r2SCAN predicts that orthorhombic MgCoB4 (Pbam, No. 55) has an unscreened Drude plasma frequency ħω_p of 2.13 eV, a smallest principal value of unscreened ħω_p of 1.63 eV, a lowest plasmon energy of 22.73 eV, a solar absorptance αs (opaque) of 57 %, a daylight transmission at 10 nm thickness of 29 % and a width of the energy range where the principal components of Re ε differ in sign of 0.00 eV. r2SCAN gives Ca3Pd4Bi2As2 (P-3m1) an unscreened Drude plasma frequency ħω_p of 3.21 eV, a smallest principal value of unscreened ħω_p of 0.99 eV, a lowest plasmon energy of 12.92 eV, a solar absorptance αs (opaque) of 48 %, a daylight transmission at 10 nm thickness of 26 % and a width of the energy range where the principal components of Re ε differ in sign of 0.27 eV. r2SCAN predicts that AgCo2Se4 (Fd-3m) has an unscreened Drude plasma frequency ħω_p of 2.65 eV, a lowest plasmon energy of 4.94 eV, an above-plasmon transparency window width of 0.00 eV, a solar absorptance αs (opaque) of 55 %, a daylight transmission at 10 nm thickness of 30 % and an interband ε2 averaged over 800–2500 nm of 18. r2SCAN+rVV10 gives tetragonal La2NTe (P4/nmm, No. 129) an unscreened Drude plasma frequency ħω_p of 3.63 eV, a smallest principal value of unscreened ħω_p of 1.49 eV, a lowest plasmon energy of 12.00 eV, a solar absorptance αs (opaque) of 66 %, a daylight transmission at 10 nm thickness of 77 % and a width of the energy range where the principal components of Re ε differ in sign of 0.54 eV. r2SCAN gives tetragonal MgNi7P2 (I4/mmm, No. 139) an unscreened Drude plasma frequency ħω_p of 3.83 eV, a smallest principal value of unscreened ħω_p of 3.76 eV, a lowest plasmon energy of 20.26 eV, a plasmonic FOM (−Re ε/Im ε) at 633 nm of 0.34, a solar absorptance αs (opaque) of 39 % and a daylight transmission at 10 nm thickness of 25 %. r2SCAN gives monoclinic Pt3As2 (C2/c, No. 15) an unscreened Drude plasma frequency ħω_p of 4.16 eV, a smallest principal value of unscreened ħω_p of 3.71 eV, a lowest plasmon energy of 18.77 eV, a plasmonic FOM (−Re ε/Im ε) at 633 nm of 0.21, a solar absorptance αs (opaque) of 38 % and a daylight transmission at 10 nm thickness of 22 %. r2SCAN gives tetragonal ScPd9In2 (P4/mmm, No. 123) an unscreened Drude plasma frequency ħω_p of 4.29 eV, a smallest principal value of unscreened ħω_p of 3.48 eV, a solar absorptance αs (opaque) of 39 %, a daylight transmission at 10 nm thickness of 15 %, a width of the energy range where the principal components of Re ε differ in sign of 0.00 eV and an interband ε2 averaged over 800–2500 nm of 35. r2SCAN predicts that orthorhombic Y3Ir2Ge3 (Cmcm, No. 63) has an unscreened Drude plasma frequency ħω_p of 3.02 eV, a smallest principal value of unscreened ħω_p of 2.36 eV, a lowest plasmon energy of 16.63 eV, a solar absorptance αs (opaque) of 51 %, a daylight transmission at 10 nm thickness of 34 % and a width of the energy range where the principal components of Re ε differ in sign of 0.00 eV. r2SCAN predicts that Y2Pt2Al (C2/c) has an unscreened Drude plasma frequency ħω_p of 3.15 eV, a smallest principal value of unscreened ħω_p of 2.49 eV, a lowest plasmon energy of 12.94 eV, a plasmonic FOM (−Re ε/Im ε) at 633 nm of 0.34, a solar absorptance αs (opaque) of 41 % and a daylight transmission at 10 nm thickness of 33 %. r2SCAN gives monoclinic TiTa6W2 (C2/m, No. 12) an unscreened Drude plasma frequency ħω_p of 5.52 eV, a smallest principal value of unscreened ħω_p of 4.22 eV, a lowest plasmon energy of 21.99 eV, a plasmonic FOM (−Re ε/Im ε) at 633 nm of 0.15, a solar absorptance αs (opaque) of 36 % and a daylight transmission at 10 nm thickness of 29 %. r2SCAN+rVV10 predicts that monoclinic Rb3Y2ThS6 (C2/m, No. 12) has an unscreened Drude plasma frequency ħω_p of 2.13 eV, a smallest principal value of unscreened ħω_p of 1.77 eV, a lowest plasmon energy of 0.94 eV, an above-plasmon transparency window width of 0.16 eV, a solar absorptance αs (opaque) of 82 % and a daylight transmission at 10 nm thickness of 94 %. r2SCAN predicts that tetragonal SrCu9Ga4 (I4/mcm, No. 140) has an unscreened Drude plasma frequency ħω_p of 4.25 eV, a smallest principal value of unscreened ħω_p of 3.98 eV, a lowest plasmon energy of 13.41 eV, a plasmonic FOM (−Re ε/Im ε) at 633 nm of 0.41, a solar absorptance αs (opaque) of 28 % and a daylight transmission at 10 nm thickness of 26 %.